Simulation summary

In2Te in R-3m, rhombohedral, at 2 GPa by vdW-DF-cx → density of electronic states g(E) within roughly 0.2 eV on either side of the Fermi level 0.360 states/eV per atom
La2NiP2 in I4/mmm, tetragonal, -1.5% biaxial strain in the (100) plane by HSE06 → mean atomic volume 24.3 A^3/atom
NaScRuH6 in F-43m, cubic by r²SCAN → mean atomic volume 8.5 A^3/atom
Heusler TaRu2Al by PET-OMAD-S (machine-learned potential) → longitudinal wave velocity of the polycrystalline aggregate 5.905 km s⁻¹, polycrystalline transverse sound velocity 3.345 km s⁻¹, elastic-constant Debye temperature TD 456.1 K
Na2InGaS4 in I-4, tetragonal by r²SCAN → E_form -1.12 eV per atom
Sc6Bi2SbS3 in C2/m, monoclinic, -1.6% uniaxial strain along [010] by optB88-vdW → density of electronic states g(E) within roughly 0.4 eV on either side of the Fermi level 0.526 states/eV per atom
Ru5Al in P-6m2, hexagonal by PBEsol → density of electronic states g(E) within roughly 0.2 eV on either side of the Fermi level 0.727 states/eV per atom, orientationally averaged unscreened plasma frequency 5.943 eV, ab-plane unscreened plasma frequency 6.871 eV, c-axis unscreened plasma energy 3.398 eV, orientationally averaged ρλ figure of merit 7.540 10⁻¹⁶ Ω m², bulk resistivity × MFP, basal plane 5.652 10⁻¹⁶ Ω m²
NbRuP in F-43m, cubic by PET-OMat-S+D3(BJ) (machine-learned potential) → softest optical mode frequency at q = 0 (negative if unstable) 259.6 cm-1